Simulation summary

With PET-OMat-S+D3(BJ) (machine-learned potential), we obtain for ordered AlP<sub>0.2</sub>As<sub>0.8</sub> (space group I-4, #82) (-4.5% (001) biaxial strain, out-of-plane dimension fixed) (remark: without LO-TO splitting) a highest phonon wavenumber at q = 0 (without LO–TO splitting) of 476 cm-1.

Calculations on MnRu<sub>4</sub> (space group R-3m, #166) with MACE-MPA-0 (machine-learned potential) (remark: without LO-TO splitting) yield a highest phonon wavenumber at q = 0 (without LO–TO splitting) of 183 cm-1.